Calculated properties

tetragonal ruthenium oxide (RuO2) (P42/mnm, No. 136), (001)-oriented surface, thickness t = 7.7 Å / optB88-vdW / γ_surf 2.11 J m-2
hexagonal KCaCO3F(11-20) surface (P-6m2, No. 187), thickness t = 12.9 Å / vdW-DF2 (remark: doubtful: it includes the strain energy of another functional's geometry) / γ_surf 0.63 J m-2